Task: estimate the DFT-PBEsol result for Ni₄SiGe₃ (space group Pm) ([010] axis strained uniaxially by -1%).
Answer: volume per atom 12.8 A^3/atom

Task: estimate the DFT-PBEsol result for AgIn₅Te₈ (space group C2).
Answer: volume per atom 34.2 A^3/atom

Task: estimate the DFT-PBE result for MgZnIn₄O₈ (space group F4̄3m).
Answer: crystal density 6.060 g/cm^3, average nearest-neighbour interatomic distance 2.097 angstrom, lattice constant a 9.053 angstrom and mean distance between the magnesium site and the 4 closest atoms 2.051 angstrom

Q: What does PW91 give for vanadium dioxide (space group Pnma)?
A: The maximum local spin moment is 1.007 Bohr magnetons.

Task: estimate the rev-vdW-DF2 result for Hf₈C₅ (space group R3̄m) (ε_biax = -1% in the (0001) plane).
Answer: electronic density of states near the Fermi level (within about 0.4 eV) 0.393 states/eV per atom

Experiment gives unstrained LaAlO3 (perovskite, R-3c) a band gap of 5.6 eV.
Task: estimate the GW (G0W0@PBE) result for cubic perovskite lanthanum aluminate ([001] axis strained uniaxially by -2%).
Answer: calculated minimum direct band gap 4.593 eV

Q: What does DFT (LDA) give for HgCdS2 (space group P3m1) (on the lattice of HgZnS2)?
A: The calculated E_g is 0.20 eV.

Task: estimate the PBE+D3(BJ) result for PdPtS₂ (space group C2/m).
Answer: electronic density of states near the Fermi level (within about 0.2 eV) 0.546 states/eV per atom